[r²SCAN+rVV10] amorphous SiO2 with a surface OH concentration of 4.1 × 10¹⁴ cm⁻², etch step (*O)2SiF2 + Cl2(g) → (*O)SiClF2 + *OCl (Cl2 breaking the Si-O back bond; once the site has reacted with 1 HF), cleavage of the 1.61 Å bond of the Si initially coordinated by F at 1.57 and 1.58 Å and O at 1.61 and 1.61 Å, cell area 1.45 nm² (remark: one patch of a glass that a learned potential made; one site of one small amorphous model; the surface is metastable, as it has a lower form): length of the new Si-Cl bond in the product = 2.01 Å, length of the new O-Cl bond in the product = 1.69 Å
[r²SCAN+rVV10] Ir(111) with 1.0 Cl per nm² on its terrace, etch step *Ir + *Cl → IrCl(g) (the Ir is an adatom, and takes Cl from the terrace), 1.02 nm² cell (remark: the open-shell product is less sure): zero-point correction to the reaction energy (to the separated products) = -0.02 eV